{"compound": "KRh2SbAs", "space_group": "I4mm, #107", "method": "DFT (r2SCAN)", "plasma energy ħω_p [eV]": 3.22, "vF,rms [×10⁵ m/s]": 5.59, "figure of merit ρ0λ [×10⁻¹⁶ Ω m²]": 27.3, "ωp,min [eV]": 1.35, "largest principal plasma frequency [eV]": 3.82, "ρλ product along the best axis [×10⁻¹⁶ Ω m²]": 19.3}